Calculated properties

trigonal MnVP2 (space group P-3m1, #164) was studied in DFT-LDA (remark: doubtful: it includes the strain energy of another functional's geometry), where its formation enthalpy equals -0.70 eV per atom.
NaIn (space group Fd-3m) was studied in r2SCAN+SOC, where its formation enthalpy equals -0.25 eV per atom.